First-principles data

## HfNb2In (space group P4/mmm)
r2SCAN results
density of states within about 0.2 eV of the Fermi level: 0.897 states/eV per atom

## AlTa3C4 (space group C2/m, No. 12), constrained to the ZrTa3C4 lattice
rev-vdW-DF2 results
density of states within about 0.2 eV of the Fermi level: 0.259 states/eV per atom

## Pd5Cu3 (space group P4/mmm, No. 123)
PBEsol results
density of states within about 0.2 eV of the Fermi level: 1.123 states/eV per atom

## η-AuSn4 (space group Ccce), +1.2% uniaxial strain along [100]
LDA results
density of states within about 0.2 eV of the Fermi level: 0.448 states/eV per atom

## NbSnTe4 (space group C2/m, No. 12)
LDA results
density of states within about 0.2 eV of the Fermi level: 0.435 states/eV per atom

## TiMnFePt (space group Pmmm, No. 47), +2.4% [001] uniaxial strain
AM05 results
density of states within about 0.2 eV of the Fermi level: 0.673 states/eV per atom
mean Fermi velocity: 2.784 10⁵ m/s
spin polarisation near the Fermi level: -19.67 %
largest spin moment on one atom: 3.032 μB

## Hg3Cd2S5 (space group R-3m, No. 166)
PBEsol results
remark: doubtful
density of states within about 0.2 eV of the Fermi level: 0.360 states/eV per atom

## Ca2Ir3Si (space group R-3m, No. 166)
rMS-RPBEl results
density of states within about 0.2 eV of the Fermi level: 0.701 states/eV per atom

## Sr4IrAg3 (space group R-3m, No. 166)
PBEsol results
density of states within about 0.2 eV of the Fermi level: 0.521 states/eV per atom
shear modulus (Hill average): 18.33 GPa
Young's modulus (Hill average): 47.79 GPa
elastic constant C11: 64.79 GPa
elastic constant C12: 31.17 GPa
elastic constant C13: 24.46 GPa

## Ga2B2As3Sb (space group P3m1, No. 156)
r2SCAN results
density of states within about 0.2 eV of the Fermi level: 0.147 states/eV per atom

## TiMo2 (space group Fd-3m, No. 227), constrained to the ZrMo2 lattice
vdW-DF-cx results
density of states within about 0.2 eV of the Fermi level: 0.625 states/eV per atom

## TaNi6Si (space group P4/mmm, No. 123)
optB88-vdW results
density of states within about 0.2 eV of the Fermi level: 0.515 states/eV per atom

## Hg2Sn2TeSSe2 (space group Cm, No. 8)
HSE06 results
density of states within about 0.2 eV of the Fermi level: 0.132 states/eV per atom

## ScGaAl2P4 (space group C2/m, No. 12)
OFR2 results
density of states within about 0.2 eV of the Fermi level: 0.280 states/eV per atom

## TaFeGa5 (space group P4/mmm), -2.25% biaxial strain in the (001) plane, other dimensions held
r2SCAN results
remark: doubtful: the k-mesh, or the interpolation on it, may be too coarse
density of states within about 0.2 eV of the Fermi level: 0.419 states/eV per atom

## Mg2HfZrRh2Ga2 (space group P-4m2, No. 115)
HSE06 results
density of states within about 0.2 eV of the Fermi level: 0.390 states/eV per atom